## Zr2CTe2 [P-3m1]
r2SCAN+rVV10 results
spectral width of the hyperbolic region: 0.11 eV
CIELAB chroma: 14
L*: 70
a* (CIE 1976 L*a*b*): -2
b*: 13
minimum plasma frequency over polarization directions: 1.35 eV

## TlBi3O4I2 [Amm2], gap: HSE06, wavelength: 1550, thickness: 500
PBE with spin-orbit coupling, by independent particles and with the shift to HSE06's gap, at long wavelengths results
zero-frequency IPA refractive index n(0) including spin–orbit interaction: 2.67
zero-frequency IPA birefringence including spin–orbit interaction: 0.231

## 3R-AgNiO2 [R-3m]
DFT-PBE results
D_calc: 7.06 g/cm3
energy above the convex hull of competing phases: -22 meV/atom
cohesion energy: 3.96 eV atom⁻¹
density of states at the Fermi level: 0.46 per eV per atom

## MgTlAs [F-43m]
DFT-HSE06 results
theoretical band gap: 0.61 eV